Calculated properties

Nb5Cu (space group P4/mmm)
functional: HSE
computed band gap E_g: 0.0 eV

AgCuPbSiTe4 (space group I-4)
functional: HSEsol
computed band gap E_g: 0.8 eV

ordered Pt2Ge0.5Si0.5 (space group P4/mmm)
functional: WC
computed band gap E_g: 0.0 eV

Mn2Al2Ge (space group P-3m1)
functional: BEEF-vdW
computed band gap E_g: 0.0 eV

Al2CS (space group P-4m2), at 4.5 GPa
functional: GW (G0W0@r²SCAN)
computed band gap E_g: 1.4 eV

Ta2AgCu (space group P4mm)
functional: rVV10
computed band gap E_g: 0.0 eV

In2AlP3 (space group P-3m1), -3% biaxial strain in the (0001) plane
functional: vdW-DF3-opt2
computed band gap E_g: 0.0 eV

stannite Cu2HgSiTe4 (space group I-42m), +1% biaxial strain in the (110) plane
functional: optB86b-vdW
computed band gap E_g: 0.0 eV

InS (space group Pnnm), -0.8% biaxial strain in the (001) plane
functional: HSE
remark: doubtful: the result may owe much to the strain of another method's geometry
computed band gap E_g: 2.3 eV
experimental value: unstrained InS (β, orthorhombic, Pnnm): band gap = 2.07 eV (indirect)

Pb3SnSe2S2 (space group C2/m)
functional: HISS
computed band gap E_g: 0.6 eV

A15 Nb3Ir, +0.5% biaxial strain in the (001) plane
functional: HSE
computed band gap E_g: 0.0 eV
experimental value: unstrained Nb3Ir (A15, Pm-3n): band gap = 0 eV (a metal, no gap)

AgCuIn2 (space group I4/mmm)
functional: HSE
computed band gap E_g: 0.0 eV